Calculated properties

We ran PET-OMat-S (machine-learned potential) on Mn_Co in rhombohedral CoNiSi4 (space group R-3m, No. 166) (site fraction 1/4) and found that its substitutional energy is 1.10 eV. When Ag_Cd in monoclinic CdZn3SO3 (space group Pm, No. 6) (at a (001) biaxial strain of +1.5% (ordered structure's axes), site fraction 1/4) is calculated with r²SCAN+D4 (remark: doubtful: it includes the strain energy of another functional's geometry), the substitutional energy is 2.55 eV. When Cu substituting for Hg (site 1 of 3) in Cd3Hg3STe5 (space group Cm) (1 in 9) is calculated with r²SCAN (remark: doubtful: it includes the strain energy of another functional's geometry), the substitutional energy is 0.52 eV. We ran PBE+D3 on Si_As in orthorhombic In2PAs (space group C222, No. 21) (+1% equibiaxial strain in (110) ∥ cubic {100}, replacing 1 in every 8) (remark: doubtful) and found that its substitutional energy is 1.55 eV.